Calculated properties

wurtzite AlN with La on 8.33% of the cation sites, (0001) film at +1% biaxial strain, one quasi-random Al44La4N48 cell, uniform polarization reversal through the layered hexagonal structure by HSE06 on r2SCAN+rVV10 geometries (remark: not checked against measurements) -> switching barrier E<sub>b</sub> 378.1 meV per formula unit
α-Al2O3 (R-3c), Ga on Al's site next to N on O's site, charge -1 by r2SCAN -> Bader partial charge q on one aluminum atom lying 2.2 Å from the defect center 2.51 e, mean Bader charge on 2 O atoms at 2.3 Å from the defect centre -1.63 e, mean Bader charge on 2 O atoms at 2.4 Å from the defect centre -1.58 e, Bader partial charge q on one aluminum atom lying 2.4 Å from the defect center 2.50 e, Bader partial charge q on one aluminum atom lying 2.6 Å from the defect center 2.51 e, Bader partial charge q on one oxygen atom lying 2.8 Å from the defect center -1.69 e
aqueous-phase ligand exchange [Co(NO<sub>3</sub>)(H<sub>2</sub>O)<sub>5</sub>]⁺ + NO<sub>3</sub>⁻ → [Co(NO<sub>3</sub>)<sub>2</sub>(H<sub>2</sub>O)<sub>3</sub>] + 2 H<sub>2</sub>O, ligand, in any protonation state: nitrate by PBE0-D3(BJ)/SMD//B3LYP-D4 with no outer waters (remark: the same calculation in ωB97M-V/SMD missed its lab check; the method's mean absolute error on like measurements is 8.8 log units) -> log K for binding at 25 °C 0.0
diamond cubic Si (Fd-3m), interstitial Fe next to interstitial H, charge 0, spin 3/2, about Cs symmetry, nucleus: Fe with 9 Si at 2.39 to 2.88 Å, part of the defect and with the most spin by r2SCAN on HSE06 geometries (remark: transition-metal guests' couplings missed their lab check; the orbital term is left out, and may be large) -> isotropic ⁵⁷Fe hyperfine coupling constant A<sub>iso</sub> -9.08 MHz, ⁵⁷Fe dipolar hyperfine parameter A<sub>dip</sub> (A∥ = A<sub>iso</sub> + 2A_dip) -1.92 MHz
Cl-doped 2H-WS<sub>2</sub> (P63/mmc, 6.25% of S sites substituted, 2.3×10²¹ cm⁻³), bulk layered solid, periodic dopant array in the neutral charge state, lattice constrained to that of the undoped solid (r2SCAN+rVV10) by r2SCAN+rVV10 (remark: not checked against measurements; rough, as the carriers share unlike valleys) -> mean normal strain (ε<sub>xx</sub> + ε<sub>yy</sub> + ε<sub>zz</sub>)/3 on freeing the cell -0.024 %, lattice strain Δc/c₀ at zero stress 0.024 %, in-plane lattice strain (⊥ c) on relaxing the cell -0.048 %, doping-induced linear strain coefficient β (ε = βN) -0.10 Å3, calculated band gap change due to dopant-induced lattice strain alone 0.002 eV
pre-reaction complex of the gas-phase protolysis Al(CH<sub>3</sub>)<sub>3</sub> + N<sub>2</sub>H<sub>4</sub> → Al(NH<sub>2</sub>NH)(CH<sub>3</sub>)<sub>2</sub> + CH<sub>4</sub>, singlet spin state by r2SCAN-D4//ωB97X-D3(BJ) (remark: not checked against measurements) -> H(298 K) − ΣH(free reactants, 298 K) -107.0 kJ mol⁻¹
alpha-arsenic tritelluride (C2/m), magnesium atom occupying an arsenic lattice site, 4i Wyckoff site, 6 Te neighbours, mean distance 2.88 Å, most favourable growth conditions, Δμ_Mg = -2.12 eV and Δμ_As = 0 eV relative to the elemental phases by r2SCAN+rVV10 with HSE06 band edges (remark: not checked against measurements) -> formation energy (charge +1, Fermi level at VBM) 0.96 eV, formation energy (charge -1, Fermi level at VBM) 0.75 eV, formation energy with the Fermi level at midgap 0.37 eV
a-WO<sub>3</sub> with 4.1 OH/nm² (W native oxide model), MoO2Cl2 adsorbed on a full inhibitor layer of acetic acid (bound by AcOH + OH* → C2H3O2* + H2O; 3.4 per nm²), slab cell with a surface area of 1.46 nm² by r2SCAN+rVV10 (remark: one patch of a glass that a learned potential made) -> d(Mo_mol···O_inh), shortest 2.28 Å, precursor Mo height relative to the top of the undisturbed layer (highest heavy atom) -0.6 Å, net Bader charge on the adsorbed molecule -0.08 e
the reaction (Cp)* → cyclo[CCHCHCHCH]* + H* on Ru(0001) by r2SCAN+rVV10//rev-vdW-DF2 (remark: the same calculation in rev-vdW-DF2 missed its lab check) -> reaction barrier measured from the adsorbed reactant 0.90 eV
the gas-phase dissociative electron attachment e⁻ + Ga(iPr) → Ga + iPr⁻ by B2GP-PLYP-D3(BJ)//ωB97X-D3(BJ) (remark: not checked against measurements) -> thermochemical threshold at 0 K 2.60 eV
niobium trialuminide (I4/mmm), copper atom occupying an aluminum lattice site, Al on 4d in the ideal crystal, tetragonal D0_22 polymorph by r2SCAN -> relaxation volume in a 256-site supercell -2.3 Å3, shortest defect–Al distance 2.63 Å, Bader charge on the Cu point-defect atom -1.03 e
gaseous Si(NH2)3(NMe2) by PBE0-D3(BJ) -> molecular dipole moment 0.60 D, HOMO energy level -5.98 eV, calculated HOMO-LUMO energy gap 5.68 eV, ZPE 428.6 kJ mol⁻¹, S°_298 406 J/(mol K), harmonic ν̃ of the most intense IR band 927 cm^-1
elementary step Si<sub>2</sub>Cl<sub>6</sub>* → SiCl<sub>2</sub>SiCl<sub>3</sub>* + Cl* at the Ni/Si-terminated (111) surface of NiSi by harmonic transition-state theory on optB88-vdW//rev-vdW-DF2 (remark: the same calculation in rev-vdW-DF2 missed its lab check on barriers) -> decadic logarithm of the forward rate coefficient in s⁻¹ at 200 °C 7.7, decadic logarithm of the forward rate coefficient in s⁻¹ at 300 °C 8.5, decadic logarithm of the forward rate coefficient in s⁻¹ at 400 °C 9.1, base-10 logarithm of the per-site reverse rate constant in s⁻¹ at 300 °C and unit coverages -5.5, log10 of the reactive sticking coefficient at 300 °C -2.7
Si:Ge (Fd-3m, [Ge] = 7.7×10²⁰ cm⁻³, 1.56% of Si sites), neutral dopants in a periodic supercell, undoped r2SCAN lattice parameters, without SOC by LAK on r2SCAN geometries (remark: not checked against measurements) -> conduction band velocity renormalization v/v<sub>undoped</sub> at the nominal Fermi level for one electron per dopant (corrected for Brillouin-zone folding) 1, spectral weight retained by the unfolded CB at the energy that one electron per dopant would fill it to 99 %, Ge-projected weight of the conduction band at the E<sub>F</sub> expected for one electron per dopant 1.9 %, percentage contribution of the replaced atom to the undoped conduction band, at the level it would fill to if each dopant gave one electron 1.6 %
bare TiN(100), reaction Mo(C6H6)2 → C12H11Mo* + H* (by C-H scission, on the surface's metal atoms) at a full inhibitor layer of butanethiol (bound by BuSH → C4H9S* + ½ H2; 5.6 per nm²), less one molecule per cell,, 1.78 nm² cell, gas at 10 Pa by transition-state theory on optB88-vdW//r2SCAN+rVV10 (remark: not checked against measurements; a structure isn't fully relaxed; no saddle was found; the inhibitors move aside, over an unknown barrier; the products lie above the transition state; the reference layer relaxed to a lower form; with estimated vibrations) -> log10 of the reactive uptake coefficient at 250 °C -31.7
intermediate in the gas-phase ligand-exchange reaction TaI<sub>5</sub> + AlH<sub>3</sub> → TaHI<sub>4</sub> + AlH<sub>2</sub>I, S = 0, new bonds formed and old bonds not yet broken by ωB97X-D3(BJ) -> d(Al–I) for the bond formed by the reaction 2.59 Å, Al-I MBO (bond formed on reaction) 0.68
electron-induced breakup of a free Mg(SH) molecule into atomic magnesium, the SH⁺ cation and 2 outgoing electrons by ωB97M-V//ωB97X-D3(BJ) (remark: not checked against measurements) -> thermochemical threshold at 0 K 12.21 eV
gas-phase dissociative electron attachment e⁻ + CF3C≡CH → CF3CC⁻ + H, parent molecule: 3,3,3-trifluoropropyne by ωB97M-V//ωB97X-D3(BJ) (remark: not checked against measurements) -> thermochemical threshold at 0 K 1.70 eV
wurtzite-structure Al<sub>0.67</sub>Sc<sub>0.33</sub>N with 8.33% of its cation sites occupied by La, (0001) film biaxially strained by +3%, one Al<sub>28</sub>Sc<sub>16</sub>La<sub>4</sub>N<sub>48</sub> SQS, P reversal in 48 f.u., lowest path found, path unconstrained by r2SCAN+rVV10 (remark: not checked against measurements) -> switching barrier E<sub>b</sub> 40.0 meV per formula unit
[Cu(C<sub>7</sub>H<sub>3</sub>NO<sub>4</sub>)(H<sub>2</sub>O)]⁻(aq), distorted T-shaped, singlet, ligand bound by 1 carboxyl O and 1 ring N; ligand, in any protonation state: dipicolinate by B3LYP-D4/C-PCM with no outer waters -> O–H bond length of the H with the most positive partial charge 0.970 Å, zero-point energy 313.5 kJ mol⁻¹, coordination number of copper 3
clean Mo(110) surface, surface Mo atom (bonded to H and 10 Mo, and to Hf of the adsorbate; 0.1 Å above the adsorbate-free surface's top heavy atom) beside reacted HfCp2Me2 (split into C11H13Hf (on Mo) and CH3 (on Mo)), 0.89 nm⁻² coverage by PBEsol ΔSCF on r2SCAN+rVV10 geometries (remark: its lab check passed, but had no case like this; other products may be lower) -> Mo 3d5/2 binding energy (referenced to the Fermi level, calibrated to one measured line) 227.80 eV, Mo 3d5/2 binding energy shift relative to the substrate peak -0.09 eV
C DB backed by three Si atoms near the interface of SiO<sub>2</sub> with the polar faces of 4H-SiC, interface model 4, 0.8 Å into the 4H-SiC from interface 2, the C face, (000-1), of 4H-SiC against SiO2, total charge 0, reaction: C• + H2 → C-H + H by r2SCAN+rVV10 (remark: one path at one site in one model; the reactants have a lower arrangement; the products have a lower arrangement; the same calculation in HSE06 missed its lab check) -> reaction energy (negative = exothermic) -0.34 eV
reaction Rh(CH2CHCH2)3* + O* → Rh(CH2CHCH2)2* + CH2CHCH2O* on Rh(111) precovered with 5.7 CO per nm², lateral cell area: 1.57 nm² by r2SCAN+rVV10//rev-vdW-DF2 (remark: this method puts whole depositions too far uphill; the slab's lower magnetic state isn't used) -> energy change of the surface reaction, each species adsorbed on its own -1.64 eV
IGZO (P2/m), interstitial gallium, cation-ordered structure, total magnetic moment 0 μB for q = +3 and 1 μB for q = +2, metastable configuration at q = +3 by HSE06 (remark: the same atoms are lower as another defect; one charge is never the lowest (negative U); such energies were too low in their lab check) -> vertical defect-to-conduction-band transition energy, initial charge +2 1.44 eV, vertical emission energy for radiative hole capture at charge state +2 1.58 eV